| Crystal | Space group | Case | Theory | Result |
|---|---|---|---|---|
| CaRhO6I | P312 | - | PBEsol | lowest optical phonon at the zone centre (negative if imaginary) 170.2 cm⁻¹; mean electronic relative permittivity 6.098; long-wavelength refractive index (mean over directions) 2.469; birefringence (extraordinary less ordinary index) -0.830 |
| La2NiCuC | P4/mmm | - | PBEsol | lowest optical phonon at the zone centre (negative if imaginary) 24.68 cm⁻¹ |
| InGa5P5Sb | P3m1 | (0001) plane strained biaxially by +2.4% | r²SCAN | lowest optical phonon at the zone centre (negative if imaginary) 38.39 cm⁻¹ |
| Hf2NbC3 | P-3m1 | - | r²SCAN | lowest optical phonon at the zone centre (negative if imaginary) 116.9 cm⁻¹ |
| Li2AlCoO4 | P2/m | - | PBEsol | lowest optical phonon at the zone centre (negative if imaginary) 238.5 cm⁻¹ |
| CaZnSe2 | R-3m | - | HSE06 | lowest optical phonon at the zone centre (negative if imaginary) 64.21 cm⁻¹ |
| Au2Nb3 | I4/mmm | pressurized to 3 GPa | PBEsol | lowest optical phonon at the zone centre (negative if imaginary) 84.23 cm⁻¹ |
| MgY2ScP | P4/mmm | - | r²SCAN | lowest optical phonon at the zone centre (negative if imaginary) 86.04 cm⁻¹ |
| ordered SnS0.8Se0.2 | R-3m | using the Pb5S4Se cell parameters | PET-OMAD-S (machine-learned potential) | lowest optical phonon at the zone centre (negative if imaginary) -76.84 cm⁻¹ |
| MgScCu | P-62m | - | PBEsol | lowest optical phonon at the zone centre (negative if imaginary) 112.4 cm⁻¹ |
| ordered ZnSe0.5Te0.5 | P-4m2 | - | PBEsol | lowest optical phonon at the zone centre (negative if imaginary) 56.75 cm⁻¹; mean lattice thermal conductivity at 300 K 13.09 W/(m K); lattice thermal conductivity across the c axis at 300 K 13.15 W/(m K); lattice thermal conductivity along the c axis at 300 K 12.95 W/(m K); mean lattice thermal conductivity at 300 K with a single isotope of each element 13.56 W/(m K) |
| ordered Cd0.6Hg0.4S0.8Te0.2 | Imm2 | pressurized to 4 GPa | Stillinger-Weber (force field) | lowest optical phonon at the zone centre (negative if imaginary) 44.79 cm⁻¹ |